Simulation summary

WC gives Sn$_{4}$Si$_{4}$C$_{5}$Ge$_{3}$ [Pm] (remark: doubtful: it includes the strain energy of another functional's geometry) a formation energy per atom of 0.48 eV per atom.
LDA predicts that FeB-type HfSi [Pnma] (remark: doubtful: it includes the strain energy of another functional's geometry) has a formation energy per atom of -0.92 eV per atom. In the lab, it shows a formation enthalpy of -142 kJ/mol, or -0.737 eV/atom (298 K).
PET-MAD-S 1.6 (machine-learned potential) predicts that In$_{3}$W [Fm-3m] has a formation energy per atom of 0.87 eV per atom.
PBE+D3(BJ) gives Sn$_{2}$GeSSe$_{5}$ [Cm] a formation energy per atom of -0.31 eV per atom.
vdW-DF-cx gives TaNb$_{2}$Se$_{6}$ [C2/m] (remark: doubtful: it includes the strain energy of another functional's geometry) a formation energy per atom of -0.84 eV per atom.
r2SCAN+SOC gives InGa$_{3}$As$_{3}$Sb [Cm] (remark: doubtful: it includes the strain energy of another functional's geometry) a formation energy per atom of -0.35 eV per atom.
MS2 predicts that In$_{2}$AlGaSb$_{4}$ [Pm] (remark: doubtful: it includes the strain energy of another functional's geometry) has a formation energy per atom of -0.12 eV per atom.
PBE+D3(BJ) gives a 2D form of BiTaS$_{2}$Se$_{2}$ [Cm] (1 monolayer) a formation energy per atom of -0.42 eV per atom.
MACE-MPA-0 (machine-learned potential) gives Zr$_{12}$Co$_{2}$AlInSb$_{2}$ [P-6] a formation energy per atom of -0.45 eV per atom.
r2SCAN gives CaFe$_{2}$P$_{2}$ [I4/mmm] (remark: doubtful: it includes the strain energy of another functional's geometry) a formation energy per atom of -0.73 eV per atom.
PBEsol predicts that wurtzite HgS [P6$_{3}$mc] has a formation energy per atom of -0.18 eV per atom. In experiments on HgS (α (cinnabar), P3121), the formation enthalpy is -58.2 kJ/mol (298 K).
PET-MAD-S 1.6 (machine-learned potential) predicts that SrAlGe [P-6m2] has a formation energy per atom of -0.56 eV per atom.
PBEsol predicts that alpha-Si$_{3}$N$_{4}$ has a formation energy per atom of -1.17 eV per atom. As measured, it has a formation enthalpy of -828.9 kJ/mol (α).
MACE-MPA-0+D3(BJ) (machine-learned potential) gives ZrTi$_{3}$S$_{8}$ [Cmmm] a formation energy per atom of -1.34 eV per atom.
PBEsol gives YGa$_{3}$Sc$_{6}$N$_{10}$ [Pm] a formation energy per atom of -1.41 eV per atom.
PBEsol gives HfTiN [Cmmm] a formation energy per atom of -1.43 eV per atom.
MACE-MPA-0 (machine-learned potential) predicts that CdHgSSe [P3m1] has a formation energy per atom of -0.41 eV per atom.
r2SCAN+rVV10 predicts that a sheet of ZrSeS2 [Pm] (1 layer) (remark: doubtful: it includes the strain energy of another functional's geometry) has a formation energy per atom of -1.36 eV per atom.
SevenNet-l3i5 (machine-learned potential) predicts that γ''-NbNi$_{3}$ [I4/mmm] has a formation energy per atom of -0.30 eV per atom. As measured, NbNi3 (δ) has a formation enthalpy of -130 kJ/mol, or -0.33 eV/atom.
MACE-MPA-0 (machine-learned potential) predicts that TaNb$_{5}$As$_{3}$P$_{3}$ [Cm] has a formation energy per atom of -0.79 eV per atom.
r2SCAN predicts that WMoS$_{3}$O [Amm2] has a formation energy per atom of -0.81 eV per atom.
r2SCAN predicts that K$_{2}$As$_{2}$SnS$_{6}$ [P-3] (remark: doubtful: it includes the strain energy of another functional's geometry) has a formation energy per atom of -0.74 eV per atom.
SCAN gives potassium hexafluorobismuthate [P4_2/mcm] (remark: doubtful: it includes the strain energy of another functional's geometry) a formation energy per atom of -2.30 eV per atom.
rev-vdW-DF2 gives H$_{2}$CoO$_{2}$ [P-3m1] a formation energy per atom of -0.86 eV per atom. In the lab, it shows a formation enthalpy of -541 kJ/mol (298 K).